Compound; Symmetry; Method; Result
BaZn2Al3; P6/mmm, #191; DFT (r2SCAN); B_0 60 GPa
WPt9Zn2; P4/mmm, #123; DFT (r2SCAN); "principal component of the electric field gradient at the tungsten site 3.76 ×10²¹ V/m²; electric field gradient asymmetry η at the tungsten nucleus 0.00; principal component of the electric field gradient at the zinc site 0.58 ×10²¹ V/m²; electric field gradient asymmetry η at the zinc nucleus 0.00; modulus of the zinc nuclear quadrupole coupling e²Qq/h 1.72 MHz; highest NQR transition frequency for Zn 0.515 MHz"
Cu6ZnIn; P-6m2, #187; DFT (r2SCAN); "Cu 3d projected DOS at the Fermi level (states/eV per Cu atom) 0.086; Zn 3d projected DOS at the Fermi level (states/eV per Zn atom) 0.007; In 5s projected DOS at the Fermi level (states/eV per In atom) 0.090; In 5p projected DOS at the Fermi level (states/eV per In atom) 0.41"
ordered RuSb1.5As0.5; Pm, #6; DFT (r2SCAN); "elastic tensor component C44 57.5 GPa; elastic tensor component C55 126 GPa; elastic tensor component C66 106 GPa; elastic tensor component C15 -2.8 GPa; elastic tensor component C25 -1.7 GPa; elastic tensor component C35 -6.6 GPa"